LaLuO3 [C2/m]; r2SCAN meta-GGA; shortest distance from La to its first shell of neighbours 2.353 Å; longest distance from La to its first shell of neighbours 2.643 Å